Calculated properties

We ran PBEsol+D3 on Cu4Sn3Pb5 (space group P-43m) (remark: doubtful: it includes the strain energy of another functional's geometry) and found that its energy of mixing from CuSn2 and CuPb2 in the Fm-3m structure is 13.85 meV/atom.

We ran r²SCAN+SOC on Cu4SnPb7 intermetallic (space group P-43m) and found that its energy of mixing from CuSn2 and CuPb2 in the Fm-3m structure is 6.264 meV/atom.